Simulation summary

Q: What does r2SCAN meta-GGA give for the (10-11) face of MoSi2 [No. 180] (C40 structure, 17.0 Å slab, relaxed in the 1×1 cell, a cut that shares one atomic plane's atoms between the two sides, with Si outermost on both sides, for the Si atom 1.02 Å below the outermost atom) (remark: r2SCAN probably overstates the clean faces' magnetism; treated as a metal, though r2SCAN gives it a small gap)?
A: The outward displacement from the bulk site is -0.01 Å, the lateral displacement from the bulk site is 0.11 Å, the Bader charge is -0.14 e and the shortest Si-Si distance is 2.508 Å.

Q: What does r2SCAN meta-GGA give for the (101) face of TiBaO3 [No. 99] (tetragonal perovskite structure, 17.2 Å slab, relaxed in the 1×1 cell, cut between atomic planes 0.05 Å apart, with O outermost on both sides, on one of the slab's two faces, for the outermost O atom) (remark: in r2SCAN the structure is unstable, or nearly so, even before it's strained; may depend on the slab's thickness)?
A: The outward displacement from the bulk site (the lower of its 2 distinct values) is -0.35 Å, the outward displacement from the bulk site (the higher of its 2 distinct values) is -0.18 Å, the lateral displacement from the bulk site (the lower of its 2 distinct values) is 0.11 Å, the lateral displacement from the bulk site (the higher of its 2 distinct values) is 0.30 Å, the Bader charge is -1.15 e and the shortest O-Ti distance (the lower of its 2 distinct values) is 1.732 Å.

Task: estimate the r2SCAN meta-GGA result for the (0001) face of VSi2 [No. 180] (C40 structure, 19.0 Å slab, relaxed in the 1×1 cell, cut between atomic planes 2.11 Å apart, with V and Si outermost on both sides, for the Si atom 2.15 Å below the outermost atom) (remark: r2SCAN probably overstates the clean faces' magnetism).
Answer: outward displacement from the bulk site 0.01 Å, lateral displacement from the bulk site 0.01 Å, Bader charge -0.42 e, shortest Si-V distance 2.457 Å and atomic magnetic moment 0.02 μB